| Crystal | Symmetry | Method | Remark | ΔH$_{f}$ [eV per atom] |
|---|---|---|---|---|
| ordered Cd$_{0.2}$Zn$_{0.8}$Se | No. 160 | r²SCAN | - | -0.81 |
| Sr2Ti2SnO8 | C2/m | r²SCAN | - | -3.02 |
| GeSi$_{2}$W$_{3}$ | No. 123 | PET-MAD-S 1.6 (machine-learned potential) | - | 0.17 |
| Be$_{2}$CdSe$_{4}$Zn | No. 6 | MACE-MPA-0 (machine-learned potential) | - | -0.69 |
| Sb4Se3 | R-3m | rMS-RPBEl | doubtful: it includes the strain energy of another functional's geometry | -0.10 |
| AuSbS | Pmn21 | WC | doubtful: it includes the strain energy of another functional's geometry | -0.10 |
| Ag$_{3}$Cu$_{3}$Mo$_{2}$ | No. 38 | r2SCAN+SOC | - | 0.64 |
| Al2B3P4Sb | R3m | DFT-LDA | - | -0.14 |
| Bi$_{2}$La$_{2}$O$_{4}$SSe | No. 6 | r2SCAN+D4 | - | -2.25 |
| CNTaV | No. 164 | rSCAN | - | -0.72 |
| In$_{4}$N$_{2}$PSb | No. 115 | optB88-vdW | - | 0.13 |
| SrPbF6 | P312 | MS0 | - | -2.66 |
| CdHg3Tl4Cl4 | I-42m | r2SCAN+SOC | doubtful: it includes the strain energy of another functional's geometry | -0.67 |
| Au$_{2}$CdSn | No. 225 | PET-OMat-S (machine-learned potential) | - | -0.10 |
| BaIrO$_{6}$Rh | No. 149 | GGA-PBEsol | - | -1.33 |
| GeMoSi | No. 123 | optB88-vdW | doubtful: it includes the strain energy of another functional's geometry | -0.06 |